Simulation summary

When Fr2PdP2 in Cmcm is calculated with r2SCAN+rVV10, the energy offset between the first and second valence bands is 0.00 eV.
We ran r²SCAN on LiCeCuP2 in P3m1 and found that its energy offset between the first and second valence bands is 0.00 eV.
When LiAcSbH in P3m1 is calculated with r²SCAN, the energy offset between the first and second valence bands is 0.31 eV.
We ran r2SCAN+rVV10 on C₆H₅FN₂O₂ in P2₁/c and found that its energy offset between the first and second valence bands is 0.00 eV.
When InAlS₃ (indium aluminum sulfide) in P6₁ is calculated with r²SCAN, the energy offset between the first and second valence bands is 0.00 eV.
We ran r²SCAN on Cs₂BaZnF₆ (cesium barium zinc fluoride) in Fm3̄m and found that its energy offset between the first and second valence bands is 0.00 eV.
When C₁₀H₈N₁₄Zn in P1̄ is calculated with r2SCAN+rVV10, the energy offset between the first and second valence bands is 0.09 eV.
We ran r2SCAN+rVV10 on NaGaThCl₆ (sodium gallium thorium chloride) in P4₂nm and found that its energy offset between the first and second valence bands is 0.00 eV.
When CaHgBr₂ (calcium mercury bromide) in R3̄m is calculated with r2SCAN+rVV10, the energy offset between the first and second valence bands is 2.29 eV.
When Li₃PmBi₂S₆ (lithium promethium bismuth sulfide) in C2/m is calculated with r²SCAN, the energy offset between the first and second valence bands is 0.70 eV.
We ran r2SCAN+rVV10 on Rb₂KScBr₆ (rubidium potassium scandium bromide) in P2₁/c and found that its energy offset between the first and second valence bands is 0.00 eV.
When Ag2Nb4O11 in Cc is calculated with r²SCAN, the energy offset between the first and second valence bands is 0.00 eV.
When KAl₃Si₃O₁₀(OH)₂ in Cc is calculated with r²SCAN, the energy offset between the first and second valence bands is 0.00 eV.
We ran r²SCAN on K₂LaNb₅O₁₅ (potassium lanthanum niobium oxide) in P4/mbm and found that its energy offset between the first and second valence bands is 0.00 eV.
We ran r²SCAN on InVO₄ (indium vanadium oxide) in C2/m and found that its energy offset between the first and second valence bands is 0.05 eV.
We ran r²SCAN on zinc-blende Ge₀.₅Si₀.₅ and found that its energy offset between the first and second valence bands is 0.00 eV.
We ran r2SCAN+rVV10 on BaLaAgTe₃ (barium lanthanum silver telluride) in P2₁/m and found that its energy offset between the first and second valence bands is 0.11 eV.
When AlH₅C₆OCl₂ in P1̄ is calculated with r2SCAN+rVV10, the energy offset between the first and second valence bands is 0.45 eV.
We ran r2SCAN+rVV10 on C₁₁H₁₁BrS₃Si in P1̄ and found that its energy offset between the first and second valence bands is 0.00 eV.
We ran r2SCAN+rVV10 on TlScP₂Se₇ in C2 and found that its energy offset between the first and second valence bands is 0.05 eV.
When CsLiN2H4S2O6 in P-1 is calculated with r²SCAN, the energy offset between the first and second valence bands is 0.00 eV.
When C₃H₁₂GaP in P2₁/m is calculated with r2SCAN+rVV10, the energy offset between the first and second valence bands is 0.00 eV.
When C₁₁H₈O₃ in P1̄ is calculated with r2SCAN+rVV10, the energy offset between the first and second valence bands is 0.02 eV.
We ran r2SCAN+rVV10 on Ba7Br2Cl12 in P-6 and found that its energy offset between the first and second valence bands is 0.00 eV.